crystal; space group; case; theory; result
trigonal VSc2N3; P-3m1; -; DFT (PBE); "a-axis lattice constant 3.082 Å; length of lattice vector c 7.556 Å; mass density 4.884 g/cm^3; nearest-neighbor distance averaged over all atoms 2.164 Å; shortest interatomic contact 2.114 Å"
H4CdZnO4; P2/m; sheet, 1 layer; rev-vdW-DF2; E_vac − E_CBM 2.3 eV
tetragonal Al4Ni3Pt; P4/mmm; Ag_Ni (site 2 of 2), x_Ag = 8.33%; DFT (PBE); density of states within about 0.4 eV of the Fermi energy 0.396 states/eV per atom
fluorite-type nickel disilicide(111) slab; -; 6.3 Å thick layer; WC; density of states within about 0.2 eV of the Fermi energy 0.448 states/eV per atom